Calculated properties

Compound, Space group, System, Theory, Remark, Result
(001) Ag₈Al surface, #139, 4.1 Å film, SG4, "doubtful: the k-mesh, or the interpolation on it, may be too coarse", density of electronic states g(E) within roughly 0.2 eV on either side of the Fermi level 0.267 states/eV per atom
(11-20) HgAsP surface, #156, 10.5 Å film, mBEEF, -, density of electronic states g(E) within roughly 0.2 eV on either side of the Fermi level 0.114 states/eV per atom
(10-10) Ti₂Co₃Ga surface, #164, 10.6 Å film, DFT-r2SCAN, doubtful, density of electronic states g(E) within roughly 0.2 eV on either side of the Fermi level 0.438 states/eV per atom; spin polarisation in the vicinity of the Fermi level 47.81 %; highest spin moment of any atom 1.543 μ_B
HfZrBiSb, -, "film with its surfaces parallel to the (11-20) planes, about 10 Å thick", rMS-RPBEl, -, density of electronic states g(E) within roughly 0.2 eV on either side of the Fermi level 0.626 states/eV per atom
(110) La₂AuGe surface, #123, 7.7 Å film, r2SCAN+SOC, -, density of electronic states g(E) within roughly 0.2 eV on either side of the Fermi level 0.656 states/eV per atom
(110) Heusler ScPt₂In surface, -, 6.9 Å film, r2SCAN+SOC, doubtful, density of electronic states g(E) within roughly 0.2 eV on either side of the Fermi level 0.521 states/eV per atom
(100) BaMg₂AgSi surface, #107, 9.1 Å film, DFT (LDA), -, density of electronic states g(E) within roughly 0.2 eV on either side of the Fermi level 0.489 states/eV per atom
(100) K2NiF4-type SRO214 surface, -, 7.7 Å film, DFT-HSE06, -, density of electronic states g(E) within roughly 0.2 eV on either side of the Fermi level 0.355 states/eV per atom
TiPt, P4/mmm, -, MS-PBEl, -, density of electronic states g(E) within roughly 0.2 eV on either side of the Fermi level 0.977 states/eV per atom; mean magnitude of the group velocity on the Fermi surface 4.175 10⁵ m/s
Ca₂AgIn, -, "film with its surfaces parallel to the (100) planes, about 10 Å thick ({110} on the underlying cubic axes), with La for the outermost Ca", DFT-HSE06, doubtful, density of electronic states g(E) within roughly 0.2 eV on either side of the Fermi level 0.601 states/eV per atom
In₃Ga₂PSb₄, #44, -, DFT-r2SCAN, -, density of electronic states g(E) within roughly 0.2 eV on either side of the Fermi level 0.015 states/eV per atom
(100) MnNi₅ surface, #65, 5.2 Å film, vdW-DF2, -, density of electronic states g(E) within roughly 0.2 eV on either side of the Fermi level 1.724 states/eV per atom; spin polarisation in the vicinity of the Fermi level -36.42 %; highest spin moment of any atom 3.648 μ_B
MgZrSb, #139, -, DFT-r2SCAN, -, density of electronic states g(E) within roughly 0.2 eV on either side of the Fermi level 0.471 states/eV per atom
IrZn₈, #139, -, DFT-r2SCAN, -, density of electronic states g(E) within roughly 0.2 eV on either side of the Fermi level 0.275 states/eV per atom
(101) La₃V₂N₆ surface, #139, 7.6 Å film, DFT-r2SCAN, -, density of electronic states g(E) within roughly 0.2 eV on either side of the Fermi level 0.239 states/eV per atom
Ag₂Sn, -, "film with its surfaces parallel to the (100) planes, about 7 Å thick, with Bi for the outermost Sn", DFT-HSE06, doubtful, density of electronic states g(E) within roughly 0.2 eV on either side of the Fermi level 0.178 states/eV per atom
Ba₂Pt, #166, -, DFT-PBEsol, -, density of electronic states g(E) within roughly 0.2 eV on either side of the Fermi level 0.496 states/eV per atom; mean magnitude of the group velocity on the Fermi surface 4.317 10⁵ m/s; G_VRH 7.08 GPa; aggregate Young's modulus Y (VRH) 18.35 GPa; c11 36.94 GPa; c12 13.74 GPa
HfPd₃, -, "film with its surfaces parallel to the (0001) planes, about 12 Å thick, with Pt for the outermost Pd", TM, -, density of electronic states g(E) within roughly 0.2 eV on either side of the Fermi level 0.260 states/eV per atom
(010) RuRhPtAl₃ surface, #38, 6.2 Å film, DFT-HSE06, -, density of electronic states g(E) within roughly 0.2 eV on either side of the Fermi level 0.275 states/eV per atom
(100) NiAg₂Zn₅ surface, #139, 10.0 Å film, DFT-r2SCAN, -, density of electronic states g(E) within roughly 0.2 eV on either side of the Fermi level 0.274 states/eV per atom
(010) ScPtGa surface, #62, 4.3 Å film, r2SCAN+SOC, -, density of electronic states g(E) within roughly 0.2 eV on either side of the Fermi level 0.698 states/eV per atom
(0001) TaNi₃ surface, #194, 8.5 Å film, r2SCAN+rVV10, -, density of electronic states g(E) within roughly 0.2 eV on either side of the Fermi level 0.638 states/eV per atom
ScPd₂Sn, -, "film with its surfaces parallel to the (10-10) planes, about 12 Å thick (on the ordered crystal's own axes), with Pt for the outermost Pd", DFT-r2SCAN, -, density of electronic states g(E) within roughly 0.2 eV on either side of the Fermi level 0.621 states/eV per atom
(001) Sc₂IrO₆ surface, #136, 18.7 Å film, DFT-PBEsol, -, density of electronic states g(E) within roughly 0.2 eV on either side of the Fermi level 0.717 states/eV per atom
(100) LaCu₂ surface, #141, 11.9 Å film, DFT-r2SCAN, -, density of electronic states g(E) within roughly 0.2 eV on either side of the Fermi level 0.573 states/eV per atom
(10-10) ScTi₂Zn₆ surface, #191, 19.1 Å film, DFT-r2SCAN, -, density of electronic states g(E) within roughly 0.2 eV on either side of the Fermi level 0.894 states/eV per atom
Ti2W2C3, C2/m, "(001) surface, 5.1 Å film", r2SCAN+SOC, -, density of electronic states g(E) within roughly 0.2 eV on either side of the Fermi level 0.561 states/eV per atom
(110) L21 Zr₂TiAl surface, -, 9.5 Å film, DFT-HSE06, -, density of electronic states g(E) within roughly 0.2 eV on either side of the Fermi level 0.638 states/eV per atom; spin polarisation in the vicinity of the Fermi level -23.86 %; highest spin moment of any atom 1.847 μ_B
Ag₆Al, -, "film with its surfaces parallel to the (101) planes, about 9 Å thick ({771} on the underlying cubic axes), with Cu for the outermost Ag", HISS, doubtful, density of electronic states g(E) within roughly 0.2 eV on either side of the Fermi level 0.236 states/eV per atom
(0001) Mg₃YZn₃ surface, #176, 11.4 Å film, r2SCAN+D3(BJ)-ATM, -, density of electronic states g(E) within roughly 0.2 eV on either side of the Fermi level 0.568 states/eV per atom
(010) dihafnium nitride surface, #58, 5.4 Å film, DFT-HSE06, -, density of electronic states g(E) within roughly 0.2 eV on either side of the Fermi level 0.841 states/eV per atom
(001) Fe₃PdNi₆ surface, #11, 8.2 Å film, DFT-HSE06, -, density of electronic states g(E) within roughly 0.2 eV on either side of the Fermi level 0.239 states/eV per atom; spin polarisation in the vicinity of the Fermi level 2.34 %; highest spin moment of any atom 3.394 μ_B